Simulation summary

Q: What does PBEsol on rescaled r²SCAN geometries give for one carbon atom introduced into the amorphous Mo₂C structure (one periodic cell, bottleneck saddle of the easiest infinite path, local environment C (1.41 Å), Mo (2.02, 2.11, 2.22, 2.32, 2.46 Å), ZPE-uncorrected) (remark: not checked against measurements; exchange with the host's own atoms wasn't searched, and may be easier; for H in metallic glasses such barriers are mostly above the measured ones; a learned potential made the glass)?
A: The permeation activation energy per atom relative to diamond is 2.49 eV.

Task: estimate the r²SCAN+rVV10 result for the band of the bend of CH bonded to two C and O (2 modes per cell) at the reacting site after the step O-HfCl3* + iPrOH → O-HfCl2(OiPr)* + HCl (earlier: HfCl4 binds at O-H and loses Cl as HCl) on α-cristobalite SiO2(101) with 4.9 single silanols per nm² (1.6 nm² cell) (remark: such values missed their lab check in r2SCAN+rVV10; the product may have lower forms).
Answer: harmonic wave number of the lowest-energy mode in the band 1349 cm⁻¹ and harmonic wavenumber of the highest mode in the band 1358 cm⁻¹